Simulation summary

Crystal, Case, Method, Remark, Result
"PtSSe/PtSe2 van der Waals bilayer midway between AbC AcB and AbC BaC stacking, upper PtSSe layer with S facing PtSe2, Se facing vacuum and Pt in between", "stacking sequence read from the bottom up, capital letters denote anions, lattice-matched by strain", HSE06-D3(BJ) on r2SCAN+rVV10 geometries, "not checked against measurements; sensitive to the layer spacing, which this method didn't relax", E_tot − E_tot(AbC AcB stacking) 35.29 meV per unit cell
"SnSSe/HfSe2 van der Waals bilayer midway between AbC AcB and AbC BaC stacking, upper SnSSe layer with Se facing HfSe2, S facing vacuum and Sn in between", "stacking sequence read from the bottom up, capital letters denote anions, lattice-matched by strain", r2SCAN+rVV10, not checked against measurements, E_tot − E_tot(AbC AcB stacking) 19.60 meV per unit cell; distance from the top atomic plane of the lower layer to the bottom atomic plane of the upper layer 3.293 angstrom; electrostatic potential of the top vacuum region relative to the bottom one -291.3 mV
bilayer of PtSSe (S-Pt-Se from the bottom) on SnS2 in AbC BaC stacking, "stacking sequence read from the bottom up, capital letters denote anions, lattice-matched by strain", LDA, not checked against measurements, E_tot − E_tot(AbC AcB stacking) -10.47 meV per unit cell; distance from the top atomic plane of the lower layer to the bottom atomic plane of the upper layer 2.598 angstrom; electrostatic potential of the top vacuum region relative to the bottom one 385.9 mV; frequency of the shearing vibration between rigid layers 24.6 cm^-1; interlayer breathing mode of rigid layers 31.9 cm^-1